Calculated properties

crystal & symmetry & system & functional & remark & energy of formation [eV per atom] \\
\hline
trigonal Sc4Sb2BiP & #164 & - & MACE-MPA-0 (machine-learned potential) & - & -1.0 \\
triclinic AgSb2Br12 & #2 & - & PBEsol+D3(BJ) & doubtful: it includes the strain energy of another functional's geometry & -0.6 \\
cubic ZnNbF6 & #225 & - & rSCAN & doubtful: it includes the strain energy of another functional's geometry & -2.9 \\
trigonal TaSn2PtTe8 & #156 & - & vdW-DF2 & doubtful: it includes the strain energy of another functional's geometry & 0.0 \\
rhombohedral ScInS2 & #160 & - & DFT-LDA & - & -1.4 \\
monoclinic ordered Ba0.5Ca1.5ZnNAs & #6 & - & PET-OMat-S (machine-learned potential) & - & -0.8 \\
trigonal ordered WS1.5Se0.5 & #156 & - & r2SCAN+D3(BJ) & - & -0.9 \\
tetragonal Hf4RuN4 & #87 & - & MACE-MPA-0 (machine-learned potential) & - & -1.4 \\
monoclinic Ba3Al3CdAu4 & #8 & - & DFT (PBEsol) & - & -0.6 \\
orthorhombic AuAlO2 & #33 & - & PBEsol+D3(BJ) & doubtful: it includes the strain energy of another functional's geometry & -1.6 \\
monoclinic In2Al4N3As3 & #8 & - & optPBE-vdW & doubtful: it includes the strain energy of another functional's geometry & -0.5 \\
tetragonal FeAlPb & #107 & - & DFT (PBEsol) & - & 0.3 \\
orthorhombic ScTiRu & #47 & - & PET-OMat-S (machine-learned potential) & - & -0.4 \\
monoclinic In3CdBi & #11 & - & MACE-MPA-0 (machine-learned potential) & doubtful & 0.0 \\
trigonal Ag3AlGa2S6 & #157 & P31m order with 33% unlike pairs & DFT (PBEsol) & - & -0.5 \\
monoclinic TiNb2TaC4 & #10 & - & BEEF-vdW & - & -0.7 \\
rhombohedral ordered Mg0.8Cd0.2Se0.4Te0.6 & #160 & - & r2SCAN meta-GGA & - & -1.1 \\
Ga2Sb2Se3Te3 & P2/m & - & HSE06+D3(BJ) & - & -0.3 \\
tetragonal SrPbHfNbO6 & #129 & - & r2SCAN meta-GGA & - & -2.9 \\
rhombohedral Y2Fe17 & #166 & - & MACE-MPA-0 (machine-learned potential) & - & 0.0 \\
trigonal RuPt6Ag3 & #156 & - & r2SCAN meta-GGA & - & 0.0 \\
triclinic Sr3Au2Sn3Pb & #2 & P1 order with 0% unlike pairs & HSE06 hybrid DFT & doubtful: it includes the strain energy of another functional's geometry & -0.6 \\
K2HfCu2S4 & C2/m & - & HSE06 hybrid DFT & - & -1.2 \\
rhombohedral Ga4BN4Sb & #160 & - & MACE-MPA-0 (machine-learned potential) & - & -0.2 \\
trigonal Zn3SiS2F6 & #164 & - & DFT-LDA & doubtful: it includes the strain energy of another functional's geometry & -2.0 \\
rhombohedral LiSc2BiO6 & #146 & R3 order with 12% unlike pairs & r2SCAN meta-GGA & - & -2.5 \\
cubic Be4RuGe & #216 & - & RPA@r2SCAN & - & -0.2 \\
rhombohedral K2ScTlCl6 & #146 & - & r2SCAN meta-GGA & doubtful: it includes the strain energy of another functional's geometry & -2.1 \\
tetragonal Zr3Au2In & #123 & - & DFT-LDA & - & -0.5 \\
monoclinic PdNi2CuIn6 & #6 & - & r2SCAN meta-GGA & - & -0.3 \\
hexagonal UAu2 & #191 & - & DFT-LDA & not the ground state & -0.2 \\
Ca2YTe3 & P-3m1 & - & r2SCAN meta-GGA & - & -1.8 \\